Relaxed structures from a DFT study of Ni on Ga's site at the As core of the 90° Shockley partial in GaAs (F-43m)

They can include metastable forms and reference structures, such as a clean host or a free molecule. Learned potentials proposed many of the starting structures, and made any amorphous part.

The defect in the dipole's cell (As288Ga287Ni, net moment 3 μB), relaxed in r2SCAN:
576
Lattice="19.6274 -19.6999 0.0151 21.968 19.6999 -0.0305 0 0 16.0337" pbc="T T T"
As 15.682 -13.528 0.009
Ga 18.005 -12.705 0.008
As 10.988 -10.248 0.019
As 20.325 -6.98 -0.001
As 27.197 -6.991 -0.002
Ga 22.64 -6.157 -0.003
Ga 29.501 -6.204 0.018
Ga 8.597 -6.114 0.017
As 8.504 -3.658 0.017
As 22.765 -3.694 -0.001
As 29.56 -3.745 0.012
Ga 3.809 -2.864 0.014
Ga 18.195 -2.879 -0.003
As 18.538 -0.431 -0.003
Ga 1.104 0.418 0.021
As 35.446 2.829 0.004
As 21.144 2.869 -0.005
As 14.359 2.998 -0.01
Ga 16.642 3.747 -0.001
Ga 23.473 3.708 -0.007
Ga 37.758 3.716 -0.012
As 30.604 6.109 0.03
As 16.711 6.183 0.005
As 23.583 6.163 -0.003
Ga 19.003 6.989 -0.002
Ga 25.912 6.978 0.002
Ga 32.942 6.963 -0.001
As 12.13 9.408 -0.013
As 19.022 9.436 0.003
As 25.948 9.439 -0.002
Ga 14.426 10.201 0.026
Ga 21.319 10.265 -0.006
Ga 28.274 10.264 0.01
As 21.279 12.72 -0.01
As 28.247 12.728 -0.006
Ga 16.685 13.463 -0.01
Ga 23.582 13.545 -0.012
As 23.472 16 -0.022
Ga 18.847 16.8 -0.021
As 3.444 -0.413 0.077
Ga 7.908 0.398 0.057
Ga 30.588 3.623 0.085
As 14.402 12.641 0.068
Ga 31.87 -3.017 0.215
Ga 13.89 0.616 0.268
As 32.428 -0.627 0.723
Ga 11.645 0.607 1.302
As 34.721 -0.616 1.741
Ga 12.183 -6.049 1.942
As 12.244 -3.567 1.851
As 28.791 -0.475 1.948
Ga 24.329 0.427 1.932
As 10.969 2.929 1.894
Ga 8.7 7.009 1.943
As 16.982 -16.814 2.011
Ga 19.287 -15.981 2.015
As 19.17 -13.53 2.011
As 26.042 -13.506 1.987
Ga 14.475 -12.742 2.015
Ga 21.476 -12.712 2.007
As 14.471 -10.26 2.008
As 21.437 -10.258 1.998
As 28.297 -10.259 1.985
Ga 30.608 -9.511 1.999
Ga 9.823 -9.385 2.028
Ga 16.807 -9.433 2.01
Ga 23.738 -9.435 2.004
As 30.602 -7.083 2.007
As 16.844 -6.965 2.017
As 23.767 -6.982 2.003
As 9.832 -6.894 2.016
Ga 19.181 -6.157 2.007
Ga 26.071 -6.176 2
As 5.024 -3.668 2.026
As 19.31 -3.696 2.015
As 26.166 -3.718 1.997
Ga 35.103 -3.036 2.007
Ga 21.646 -2.86 2
Ga 28.468 -2.933 2.012
Ga 14.688 -2.811 1.978
As 21.975 -0.411 1.984
Ga 17.504 0.404 2.03
Ga 39.27 0.434 1.971
As 4.234 2.876 1.996
As 17.719 2.863 2.002
As 24.639 2.874 1.987
Ga 34.156 3.577 2.008
Ga 20.02 3.696 2.003
Ga 27.01 3.672 1.997
Ga 6.49 3.753 1.959
Ga 13.211 3.817 1.968
As 27.09 6.141 2
As 34.103 6.077 1.995
As 13.269 6.236 2.001
As 20.128 6.152 2.002
Ga 29.438 6.947 2.04
Ga 15.573 6.98 2.01
Ga 22.436 6.987 2.002
As 15.578 9.417 2.026
As 22.472 9.446 2.001
As 29.467 9.435 2.013
Ga 17.868 10.239 2.008
Ga 24.787 10.273 2.001
As 17.829 12.687 2.007
As 24.761 12.734 1.996
Ga 20.114 13.524 1.996
Ga 27.079 13.572 2.001
As 20.002 15.978 1.983
Ga 22.282 16.818 1.98
As 21.955 19.275 1.985
Ga 32.887 -6.305 2.114
Ga 7.346 -2.79 2.063
As 15.213 -0.401 2.059
Ga 4.645 0.426 2.063
As 31.709 2.774 2.138
As 32.852 -3.873 2.239
As 7.029 -0.337 2.202
Ga 31.034 0.398 2.453
As 11.756 -0.361 3.633
Ga 11.195 -2.75 3.912
As 38.073 -0.429 3.914
Ga 27.646 0.406 3.903
Ga 35.691 0.417 3.879
Ga 9.856 3.8 3.923
As 9.843 6.232 3.941
As 20.438 -16.822 4.018
Ga 22.73 -15.992 4.021
As 15.678 -13.54 4.015
As 22.617 -13.542 4.014
Ga 18.003 -12.717 4.014
Ga 24.908 -12.722 4.007
As 10.985 -10.259 4.026
As 17.972 -10.259 4.012
As 24.861 -10.276 4.007
Ga 27.156 -9.48 3.997
Ga 13.309 -9.385 4.005
Ga 20.29 -9.441 4.011
As 20.329 -6.984 4.009
As 27.156 -7.046 4.005
As 13.327 -6.897 3.983
Ga 29.464 -6.336 4.011
Ga 22.642 -6.156 4.007
Ga 15.685 -6.11 4.02
Ga 8.676 -5.999 4.027
As 29.459 -3.92 4.001
As 36.234 -3.769 4.031
As 22.761 -3.7 4.002
As 15.782 -3.644 4.029
As 8.701 -3.491 4.03
Ga 3.784 -2.874 4.019
Ga 18.164 -2.853 4.017
Ga 25.074 -2.876 3.998
As 3.442 -0.419 4.017
As 25.348 -0.422 3.973
Ga 1.124 0.423 3.995
Ga 14.056 0.393 4.047
Ga 20.875 0.419 4.022
As 28.15 2.83 4.025
As 14.286 2.867 3.956
As 21.157 2.871 4.003
As 35.416 2.86 3.996
As 7.572 2.998 3.989
Ga 16.581 3.677 4.001
Ga 23.488 3.704 3.995
Ga 37.755 3.702 3.978
As 16.682 6.133 4.012
As 23.597 6.166 4
Ga 32.943 6.948 4.008
Ga 12.134 7.014 4.003
Ga 18.98 6.959 4.006
Ga 25.927 6.99 4.002
As 12.121 9.442 4.009
As 19.01 9.412 4.007
As 25.972 9.46 4.001
Ga 14.433 10.191 4.038
Ga 21.307 10.25 4.005
Ga 28.304 10.304 4.01
As 21.27 12.706 4
As 28.308 12.788 3.999
Ga 16.685 13.48 4.019
Ga 23.572 13.534 3.996
As 23.454 15.989 3.987
Ga 18.848 16.819 3.98
As 18.528 -0.41 4.075
Ga 30.57 3.614 4.132
As 30.598 6.1 4.073
As 14.419 12.621 4.079
Ga 31.668 -3.045 4.243
Ga 8.069 0.608 4.288
As 31.154 -0.639 4.771
Ga 10.308 0.598 5.326
As 28.851 -0.623 5.762
As 34.776 -0.48 5.927
Ga 39.248 0.422 5.928
As 10.939 2.922 5.904
As 16.959 -16.822 6.016
Ga 19.272 -15.993 6.02
As 19.161 -13.539 6.023
As 26.041 -13.504 6.026
Ga 14.512 -12.7 6.02
Ga 21.469 -12.72 6.021
As 21.429 -10.266 6.026
As 28.299 -10.261 6.005
As 14.489 -10.233 6.006
Ga 30.602 -9.486 6.032
Ga 9.823 -9.39 6.031
Ga 16.822 -9.424 6.018
Ga 23.729 -9.446 6.012
As 30.6 -7.056 6.039
As 16.858 -6.965 6.01
As 23.753 -6.995 6.014
As 9.831 -6.899 6.029
Ga 19.192 -6.157 6.016
Ga 26.057 -6.205 6.011
Ga 12.179 -6.051 6.008
As 26.126 -3.758 6.011
As 4.999 -3.698 6.014
As 19.321 -3.7 6.009
As 12.231 -3.564 6.005
Ga 28.424 -3.028 5.986
Ga 21.655 -2.866 6.01
Ga 35.076 -2.944 6.018
Ga 7.306 -2.81 6.014
As 21.99 -0.418 6.017
Ga 24.307 0.438 5.998
As 4.23 2.882 6.015
As 17.698 2.86 6.012
As 24.622 2.884 6.008
Ga 13.231 3.71 5.969
Ga 20.014 3.685 6.004
Ga 26.977 3.701 6.002
Ga 34.235 3.693 6.038
Ga 6.497 3.756 6.019
As 20.123 6.145 6.009
As 13.255 6.16 5.99
As 27.079 6.162 6.014
As 34.156 6.156 6.011
Ga 8.706 7 5.963
Ga 15.553 6.954 6.017
Ga 22.434 6.976 6.004
Ga 29.423 6.976 6.049
As 15.571 9.397 6.038
As 22.469 9.434 6.006
As 29.461 9.453 6.023
Ga 17.865 10.219 6.011
Ga 24.784 10.258 6.005
As 17.837 12.665 6.01
As 24.751 12.717 5.999
Ga 20.114 13.529 6.002
Ga 27.067 13.548 5.997
As 20.003 15.988 5.989
Ga 22.286 16.827 5.99
As 21.973 19.287 5.965
Ga 32.895 -6.293 6.093
Ga 14.644 -2.783 6.056
As 6.748 -0.4 6.094
Ga 4.468 0.417 6.056
Ga 17.328 0.413 6.072
As 32.865 -3.859 6.173
As 14.934 -0.333 6.197
As 31.909 2.826 6.152
Ga 32.55 0.443 6.46
As 10.198 -0.388 7.636
Ga 10.816 -2.774 7.913
As 25.508 -0.421 7.938
Ga 27.9 0.419 7.898
Ga 35.929 0.393 7.883
Ga 9.872 3.769 7.925
As 20.429 -16.822 8.027
Ga 22.719 -15.99 8.031
As 15.682 -13.528 8.028
As 22.618 -13.529 8.03
Ga 18.005 -12.704 8.031
Ga 24.902 -12.679 8.018
As 10.988 -10.248 8.04
As 17.974 -10.246 8.03
As 24.864 -10.236 8.023
Ga 13.326 -9.413 8.018
Ga 27.171 -9.438 8.011
As 20.325 -6.979 8.028
As 27.197 -6.991 8.017
As 13.359 -6.941 7.991
Ga 22.64 -6.156 8.023
Ga 29.501 -6.203 8.036
Ga 8.597 -6.114 8.034
Ga 15.709 -6.142 8.02
As 36.226 -3.795 8.005
As 8.504 -3.658 8.033
As 15.835 -3.686 8.013
As 22.765 -3.694 8.018
As 29.56 -3.745 8.029
Ga 3.809 -2.864 8.031
Ga 18.195 -2.878 8.019
Ga 25.083 -2.864 8.01
As 18.538 -0.431 8.02
As 38.224 -0.435 7.966
Ga 1.104 0.418 8.038
Ga 20.857 0.419 8.001
As 35.446 2.829 8.02
As 7.628 2.878 7.998
As 21.144 2.869 8.013
As 28.187 2.858 7.983
As 14.36 2.998 8.007
Ga 16.642 3.747 8.016
Ga 23.473 3.708 8.01
Ga 37.758 3.716 8.004
As 30.604 6.108 8.048
As 9.839 6.203 7.961
As 16.711 6.183 8.022
As 23.583 6.163 8.015
Ga 12.136 6.976 7.992
Ga 19.003 6.989 8.014
Ga 25.913 6.978 8.019
Ga 32.942 6.963 8.017
As 12.13 9.408 8.004
As 19.022 9.436 8.019
As 25.948 9.439 8.015
Ga 14.426 10.201 8.042
Ga 21.319 10.265 8.01
Ga 28.274 10.264 8.027
As 21.279 12.72 8.007
As 28.247 12.727 8.011
Ga 16.685 13.463 8.008
Ga 23.582 13.545 8.004
As 23.472 16 7.995
Ga 18.847 16.8 7.997
Ga 20.299 -9.441 8.053
As 3.445 -0.414 8.094
Ga 7.907 0.398 8.074
Ga 30.588 3.623 8.102
As 14.402 12.641 8.085
Ga 31.87 -3.017 8.232
Ga 13.889 0.616 8.286
As 32.428 -0.626 8.741
Ga 11.644 0.607 9.318
As 34.722 -0.615 9.76
As 12.243 -3.567 9.868
Ga 24.329 0.426 9.949
As 10.969 2.929 9.911
As 16.983 -16.812 10.028
Ga 19.288 -15.978 10.033
As 19.172 -13.526 10.032
As 26.042 -13.506 10.005
Ga 14.477 -12.738 10.034
Ga 21.471 -12.684 10.034
As 14.481 -10.258 10.031
As 28.301 -10.26 10.006
Ga 30.611 -9.511 10.018
Ga 9.821 -9.385 10.047
Ga 23.708 -9.44 10.033
As 30.603 -7.083 10.025
As 16.848 -6.968 10.038
As 23.763 -6.986 10.027
As 9.831 -6.894 10.033
Ga 19.19 -6.171 10.049
Ga 26.067 -6.178 10.019
Ga 12.182 -6.049 9.961
As 5.024 -3.668 10.043
As 19.312 -3.701 10.038
As 26.165 -3.72 10.015
Ga 35.104 -3.035 10.025
Ga 21.645 -2.861 10.02
Ga 28.468 -2.934 10.03
Ga 14.687 -2.81 9.996
As 28.791 -0.475 9.965
As 21.975 -0.411 10.002
Ga 17.503 0.407 10.048
Ga 39.271 0.435 9.988
As 4.236 2.874 10.016
As 17.718 2.866 10.021
As 24.639 2.874 10.004
Ga 34.158 3.579 10.026
Ga 20.02 3.697 10.02
Ga 27.01 3.672 10.014
Ga 6.491 3.754 9.976
Ga 13.212 3.817 9.985
As 27.09 6.141 10.017
As 34.105 6.079 10.012
As 13.269 6.236 10.018
As 20.128 6.153 10.019
Ga 8.7 7.008 9.961
Ga 15.573 6.981 10.026
Ga 22.435 6.987 10.019
As 15.579 9.417 10.042
As 22.472 9.446 10.018
As 29.466 9.435 10.031
Ga 17.869 10.239 10.024
Ga 24.787 10.273 10.018
As 17.83 12.687 10.023
As 24.76 12.734 10.012
Ga 20.115 13.524 10.013
Ga 27.079 13.571 10.018
As 20.003 15.978 10
Ga 22.283 16.818 9.997
As 21.956 19.275 10.002
As 21.387 -10.226 10.111
Ga 16.83 -9.438 10.056
Ga 32.888 -6.305 10.132
Ga 7.345 -2.79 10.08
As 15.212 -0.4 10.076
Ga 4.646 0.425 10.082
Ga 29.438 6.948 10.058
As 7.029 -0.338 10.219
As 31.71 2.774 10.155
As 32.853 -3.873 10.256
Ga 31.034 0.399 10.471
As 11.756 -0.361 11.649
Ga 11.194 -2.75 11.929
As 38.074 -0.427 11.931
Ga 27.646 0.406 11.92
Ga 35.693 0.421 11.896
Ga 9.857 3.799 11.94
As 20.438 -16.82 12.034
Ga 22.73 -15.99 12.038
As 15.687 -13.529 12.031
As 22.612 -13.538 12.03
Ga 18.013 -12.684 12.031
Ga 24.904 -12.721 12.024
As 10.986 -10.258 12.043
As 24.857 -10.276 12.024
As 18.079 -10.223 12.029
Ga 27.153 -9.48 12.014
Ga 13.312 -9.386 12.022
Ni 20.295 -9.429 12.029
As 20.328 -7.078 12.026
As 27.155 -7.047 12.022
As 13.328 -6.897 11.999
Ga 29.464 -6.337 12.028
Ga 22.613 -6.168 12.023
Ga 15.687 -6.112 12.037
Ga 8.675 -5.999 12.044
As 29.459 -3.92 12.018
As 36.235 -3.768 12.048
As 22.758 -3.706 12.019
As 15.781 -3.644 12.046
As 8.7 -3.491 12.047
Ga 3.784 -2.876 12.035
Ga 18.164 -2.853 12.034
Ga 25.072 -2.88 12.015
As 3.441 -0.42 12.034
As 25.348 -0.424 11.99
Ga 1.125 0.424 12.011
Ga 20.875 0.419 12.039
As 28.15 2.83 12.041
As 14.285 2.868 11.973
As 21.156 2.871 12.02
As 35.421 2.865 12.013
As 7.572 2.997 12.005
Ga 16.58 3.68 12.018
Ga 23.487 3.704 12.012
Ga 37.762 3.71 11.995
As 16.681 6.135 12.028
As 9.844 6.231 11.958
As 23.597 6.165 12.017
Ga 32.943 6.949 12.025
Ga 12.134 7.014 12.019
Ga 18.98 6.959 12.022
Ga 25.927 6.99 12.018
As 12.125 9.441 12.026
As 19.01 9.412 12.024
As 25.971 9.46 12.018
Ga 21.307 10.25 12.022
Ga 28.303 10.304 12.027
As 21.27 12.706 12.017
As 28.307 12.788 12.016
Ga 16.686 13.481 12.035
Ga 23.572 13.533 12.013
As 23.454 15.988 12.003
Ga 18.849 16.819 11.997
As 18.527 -0.409 12.092
Ga 14.055 0.394 12.063
Ga 30.571 3.614 12.149
As 30.598 6.101 12.09
Ga 14.435 10.191 12.054
As 14.42 12.621 12.095
Ga 31.667 -3.045 12.26
Ga 8.069 0.608 12.305
As 31.153 -0.639 12.788
Ga 10.308 0.598 13.343
As 28.85 -0.623 13.779
As 21.379 -10.236 13.947
As 34.776 -0.478 13.943
Ga 39.249 0.424 13.944
As 10.94 2.922 13.921
As 16.96 -16.82 14.033
Ga 19.273 -15.99 14.036
As 19.163 -13.534 14.035
As 26.041 -13.504 14.041
Ga 14.514 -12.696 14.034
Ga 21.464 -12.693 14.029
As 28.304 -10.262 14.017
As 14.5 -10.231 14.017
Ga 23.699 -9.451 14.016
Ga 30.605 -9.486 14.046
Ga 9.821 -9.39 14.047
Ga 16.845 -9.429 14.006
As 16.861 -6.968 14.024
As 23.749 -6.999 14.024
As 9.83 -6.899 14.045
Ga 19.2 -6.172 14.007
Ga 26.053 -6.207 14.026
Ga 12.178 -6.051 14.023
As 26.125 -3.759 14.027
As 4.999 -3.698 14.031
As 19.323 -3.707 14.019
As 12.231 -3.564 14.021
Ga 28.423 -3.028 14.002
Ga 21.654 -2.867 14.024
Ga 35.077 -2.943 14.034
Ga 7.306 -2.81 14.03
As 21.991 -0.419 14.033
Ga 24.308 0.438 14.014
As 4.232 2.879 14.029
As 17.697 2.862 14.028
As 24.622 2.883 14.025
Ga 13.23 3.71 13.986
Ga 20.014 3.686 14.021
Ga 26.978 3.701 14.018
Ga 6.497 3.756 14.035
As 20.123 6.146 14.026
As 13.255 6.16 14.007
As 27.079 6.162 14.03
As 34.158 6.157 14.027
Ga 8.705 6.999 13.979
Ga 15.553 6.955 14.034
Ga 22.434 6.976 14.021
As 22.469 9.435 14.023
As 29.459 9.453 14.039
Ga 17.866 10.219 14.028
Ga 24.784 10.258 14.022
As 17.837 12.666 14.027
As 24.751 12.717 14.016
Ga 20.115 13.529 14.019
Ga 27.067 13.548 14.014
As 20.004 15.988 14.006
Ga 22.286 16.827 14.006
As 21.973 19.287 13.981
As 30.601 -7.056 14.055
Ga 32.896 -6.293 14.109
Ga 14.644 -2.782 14.071
As 6.748 -0.4 14.111
Ga 4.468 0.415 14.072
Ga 17.327 0.415 14.088
Ga 34.237 3.695 14.055
Ga 29.422 6.976 14.066
As 15.572 9.398 14.055
As 32.866 -3.858 14.189
As 14.933 -0.332 14.214
As 31.91 2.827 14.168
Ga 32.55 0.444 14.476
As 10.198 -0.388 15.653
Ga 10.816 -2.774 15.928
Ga 27.9 0.419 15.914
Ga 35.929 0.393 15.899
Ga 9.872 3.769 15.942
As 20.429 -16.822 16.043
Ga 22.719 -15.99 16.039
As 22.618 -13.53 16.034
Ga 24.901 -12.679 16.031
As 17.974 -10.246 16.036
As 24.864 -10.237 16.025
Ga 13.326 -9.413 16.027
Ga 20.299 -9.441 16.008
Ga 27.171 -9.439 16.016
As 13.359 -6.941 16.005
Ga 15.71 -6.142 16.03
As 36.226 -3.795 16.021
As 15.835 -3.686 16.027
Ga 25.083 -2.864 16.026
As 25.508 -0.422 15.955
As 38.224 -0.434 15.982
Ga 20.857 0.419 16.017
As 7.628 2.878 16.015
As 28.187 2.858 15.999
As 9.839 6.203 15.978
Ga 12.136 6.976 16.009
